First-principles data

| formula | symmetry | method | remark | energy of formation [eV/atom] |
|---|---|---|---|---|
| HfTiAsB | P63mc | PBEsol | - | -0.80 |
| monoclinic Rh<sub>2</sub>CuAl | P2/m, No. 10 | MACE-MPA-0 (machine-learned potential) | - | -0.40 |
| orthorhombic Li<sub>2</sub>GeSe<sub>3</sub> | Imm2, No. 44 | PBEsol | - | -0.75 |
| tetragonal CsInSe | P4/nmm, No. 129 | optB88-vdW | - | -0.87 |
| trigonal ordered Mg<sub>0.2</sub>Hg<sub>0.8</sub>S | P3m1, No. 156 | MACE-MPA-0 (machine-learned potential) | - | -0.39 |
| CdIrLi2 | I4/mmm | r2SCAN | - | -0.11 |
| tetragonal LuB<sub>2</sub>C<sub>2</sub> | P4/mbm, No. 127 | r2SCAN | - | -0.53 |
| monoclinic Y<sub>2</sub>FeC<sub>2</sub> | C2/m, No. 12 | r2SCAN | doubtful: it includes the strain energy of another functional's geometry | -0.36 |
| tetragonal MoNi<sub>4</sub> | I4/m, No. 87 | r2SCAN | - | -0.04 |
| trigonal Pb<sub>2</sub>Si<sub>5</sub>C | P3m1, No. 156 | HSE06 | doubtful: it includes the strain energy of another functional's geometry | 0.72 |
| orthorhombic LaAuSe<sub>2</sub> | Pnnm, No. 58 | MACE-MPA-0 (machine-learned potential) | - | -1.29 |
| orthorhombic Zr<sub>3</sub>Ga<sub>4</sub> | Immm, No. 71 | LDA | doubtful: it includes the strain energy of another functional's geometry | -0.63 |
| monoclinic VWSe<sub>3</sub>Te | C2/m, No. 12 | rev-vdW-DF2 | - | -0.41 |
| tetragonal Y<sub>4</sub>Pt<sub>4</sub>GaSn | P4/mbm, No. 127 | PET-OMAD-S (machine-learned potential) | - | -1.08 |
| tetragonal Fe<sub>6</sub>CoRh | P-4m2, No. 115 | PBEsol | - | 0.05 |
| BAl3Sb2As2 | Cmm2 | vdW-DF-cx | - | -0.05 |
| Ti7Mn2 | C2/m | PET-OMat-S (machine-learned potential) | - | -0.16 |
| monoclinic CaTiN<sub>2</sub>O<sub>8</sub> | C2/m, No. 12 | PBEsol | - | -1.32 |
| rhombohedral ordered PbS<sub>0.2</sub>Te<sub>0.8</sub> | R-3m, No. 166 | r2SCAN | - | -0.53 |
| monoclinic Ag<sub>5</sub>Au<sub>3</sub> | P2/m, No. 10 | PBEsol | - | -0.04 |
| Nb2Mo5 | C2/m | optB88-vdW | doubtful: it includes the strain energy of another functional's geometry | -0.09 |
| trigonal Mo<sub>2</sub>Pt<sub>2</sub>Se<sub>5</sub>Te<sub>3</sub> | P3m1, No. 156 | OFR2 | doubtful: it includes the strain energy of another functional's geometry | -0.27 |
| trigonal Cd<sub>2</sub>MgSe<sub>2</sub>Te | P3m1, No. 156 | LDA | - | -0.64 |
| tetragonal MgHfBi | P4/nmm, No. 129 | LAK | - | -0.14 |